## SnSi₅C₆ (space group #156), P(Si) defect (site 1 of 5), 1 in every 15 substituted
MACE-MPA-0+D3(BJ) (machine-learned potential) results
substitution energy: 1.1 eV